First-principles data

Ca3 Cr2 O12 Ti3 [Ia-3d], temperature: 300 K | r²SCAN+U | frequency below which phonons contribute 50% of κL in 100 nm grains: 82 1/cm | frequency below which phonons contribute 90% of κL in 100 nm grains: 225 1/cm
B2 O4 Pd1 [I-42d] | r2SCAN meta-GGA | largest longitudinal component of the piezoelectric stress tensor in any direction: 0.13 C/m² | longitudinal piezoelectric d constant maximised over direction: 0.6 pC/N | largest shear piezoelectric modulus d: 1.1 pC/N | hydrostatic piezoelectric strain coefficient (magnitude): 0.0 pC/N | maximum longitudinal g coefficient: 10.6 mV m/N | maximum k_t²: 0.1 %
wurtz-stannite AgCd2GaSe4 [Pmn2_1] | r²SCAN and r²SCAN+rVV10 | maximum polar-mode LO frequency ωLO: 260 1/cm
Ba4 P4 Sn1 [P4_2/nmc] | r²SCAN and r²SCAN+rVV10 | high-frequency relative permittivity: 7.83 | ionic dielectric constant ε_ion: 11.7 | refractive index: 2.80 | refractive index anisotropy (Δn): 0.005 | reflectance R (hν < Eg): 0.224 | optical polarizability: 49.0 Å³ per formula unit